Calculated properties

Task: estimate the RPBE result for SnGe3O8 (space group C2/m) (+1% uniaxial strain along [001], other dimensions held).
Answer: conduction-band effective mass 0.23 m₀

Q: What does SCAN give for TiSiC2 (space group P63mc) (+1.6% biaxial strain in the (11-20) plane)?
A: The conduction-band effective mass is 0.69 m₀.